compound & method & remark & ΔEr (each adsorbed species calculated separately) [eV] \\
\hline
BH2N(C(CH3)(NCH3))(CH3)* → BHN(C(CH3)(NCH3))(CH3)* + H* on the Ru(0001) surface & rev-vdW-DF2 & not checked against measurements & -0.13 \\
surface reaction CH3CCCCH2_ads → CH3CCCCH_ads + H_ads on single-crystal Mo(110) & r²SCAN+rVV10//rev-vdW-DF2 & not checked against measurements & -0.86 \\